{"formula": "α-cristobalite SiO2(101) with 4.9 single silanols per nm²", "case": "reaction O-HfBr3* + H2O + H2O → O-HfBr2(OH)* + HBr + H2O (co-reactant's ligand exchange; following O-H* + HfBr4 → O-HfBr3* + HBr; the grafted Hf is bonded to one O and one OH of the surface), 1.63 nm² cell", "xc": "HSE06-D3(BJ)//r2SCAN+rVV10", "remark": "r2SCAN+rVV10 missed its lab check on barriers; a lower path may exist; the products lie above the transition state; the saddle covers only part of the step", "activation barrier (from the adsorbed state) [eV]": 1.25, "transition-state energy (relative to the separated reactants) [eV]": -0.50, "overall barrier (largest rise from any state to a later one, desorption included) [eV]": 2.07}